DFT results

Task: estimate the DFT-LDA result for MgLi2 (space group Fd-3m).
Answer: volume 18.4 Å³/atom

Q: What does GGA-PBE give for ilmenite-type MnSnO3 (space group R-3) (+3% biaxial strain in the (0001) plane)?
A: The largest spin moment on one atom is 4.442 μB, the energy relative to the unstrained cell is 18.61 meV/atom and the mean in-plane stress, positive in tension is 8.062 GPa.

Task: estimate the MACE-MPA-0 (machine-learned potential) result for Cu2ZnSiO4 (space group P-3m1).
Answer: shear modulus (Hill average) 47.89 GPa, Young's modulus (Hill average) 128.4 GPa, elastic constant C11 188.6 GPa, elastic constant C12 76.64 GPa, elastic constant C13 109.1 GPa and elastic constant C33 280.0 GPa

Q: What does GGA-PBEsol give for CuAlCr₄S₈ (space group No. 216) (-1% biaxial strain in the (111) plane)?
A: The net magnetic moment is 0.85 μB/atom.

Task: estimate the PET-OMat-S (machine-learned potential) result for WMo₆ (space group No. 69) (+2.25% biaxial strain in the (001) plane).
Answer: energy relative to the unstrained cell 19.74 meV/atom and mean in-plane stress, positive in tension 8.518 GPa

Q: What does GGA-PBE give for NbCoPb (space group F-43m)?
A: The calculated band gap is 0.95 eV.

Q: What does GLLB-SC give for ZnHgS₂ (space group No. 160)?
A: The hole mass (harmonic mean over directions) is 0.291 m_e.

Task: estimate the GGA-PBEsol result for MgHgS₂ (space group No. 160) (+3% biaxial strain in the (0001) plane, other dimensions held) (remark: without LO-TO splitting).
Answer: highest zone-center phonon frequency 304 cm-1